| formula | system | method | remark | ¹⁴N Fermi contact hyperfine constant [MHz] | ¹⁴N anisotropic hyperfine constant b (A∥ = a + 2b) [MHz] | ¹⁴N quadrupole coupling constant e²qQ/h [MHz] | quadrupole asymmetry parameter | Voronoi atomic spin population ρ [electrons] | s-orbital spin population in the atom's PAW sphere [electrons] |
|---|---|---|---|---|---|---|---|---|---|
| beta-Si$_3$N$_4$ | phosphorus-vacancy pair (P$_\text{Si}$–V$_\text{N}$), charge -3, spin 1/2, on the N site with 3 Si at a mean 1.74 Å, about Cs symmetry, nucleus: N with 3 Si at 1.72 to 1.77 Å, 3.08 Å from the atom with the most spin, mean of 2 alike | HSE06 | its atoms moved far from the named sites | 15.0 | 1.74 | -2.44 | 0.17 | 0.039 | 0.005 |